Calculations on Pb2TaNbO7 [Amm2] with r2SCAN yield a hole mass (harmonic mean over directions) of 2.969 m_e.

With optB88-vdW, we obtain for HfPdMnGa [F-43m] (remark: doubtful: it includes the strain energy of another functional's geometry) a formation energy of -0.4 eV per atom.

Calculations on ScGe3O6H3 [R3m] (at 6 GPa) with PBEsol yield a volume of 12 Å³ per atom.

With r2SCAN, we obtain for MgPb3Se2Te2 [R3m] a mean electron effective mass of 0.23 electron masses.

With PBEsol, we obtain for L10 NiFe (+3.38% shear strain between [001] and [100]) a mean distance to the nearest neighbour of 2.453 Å, a shortest distance from Ni to its first shell of neighbours of 2.453 Å and a longest distance from Ni to its first shell of neighbours of 2.513 Å.

With r2SCAN+rVV10, we obtain for SiMnSe4 [C2/m] a mean distance from the Si site to its 6 nearest neighbours of 2.457 Å.

With r2SCAN+D3(BJ), we obtain for Mg2CdI6 [C2/m] (at 2 GPa) a calculated band gap of 2.8 eV.

With r2SCAN, we obtain for NbW2Pt2Al4 [C222] (at 4 GPa) a lattice constant a of 4.734 Å, a lattice constant b of 8.434 Å, a lattice constant c of 6.866 Å, a density of 11.62 g/cm³, a mean distance to the nearest neighbour of 2.622 Å and a shortest distance from Al to its first shell of neighbours of 2.583 Å.